Computed values

r²SCAN molecular dynamics gives the recoil ejection of Cl from the surface of GaN(0001), with three Cl for every four top Ga atoms (kick along the outward normal to the Cl atom, which has 2 Cl-Ga bonds to the surface and lies 0.24 Å below the highest atom, 1.05 nm² cell at 0 K, one trajectory after a recoil of 4.682 eV) (remark: the fragment may still share charge with the slab where its flight was stopped) a largest force drawing Cl back toward the surface of 2.17 eV/Å, a height of the Cl atom above its initial position when the force peaks of 0.60 Å, an angle between the flight direction and the surface normal as the Cl comes clear of 9 deg, an E_∥ of Cl as it clears the surface of 0.02 eV, a kinetic energy in the slab upon escape of the chlorine atom of 0.29 eV and a largest slab-atom displacement at the moment the ejected Cl comes clear of 0.32 Å.